First-principles data

quartz (SiO2) (space group #154), phosphorus on the oxygen site (P_{O}), charge 0, C1 symmetry, atom: the defect's P, with 2 Si as neighbours by HSE06 at r2SCAN's lattice → ωE (stiffest axis, all other atoms clamped) 449 cm-1
alpha-Al2O3 (space group #167), gallium on the aluminum site adjacent to the oxygen self-interstitial (Ga_{Al}–O_{i}), charge 0, C1 symmetry, atom: the defect's O, with 1 O and 2 Al as neighbours by r2SCAN → ωE (stiffest axis, all other atoms clamped) 763 cm-1, Einstein wavenumber along the intermediate principal axis (all other atoms fixed) 541 cm-1, lowest vibrational wavenumber from the single-atom partial Hessian (all other atoms frozen) 430 cm-1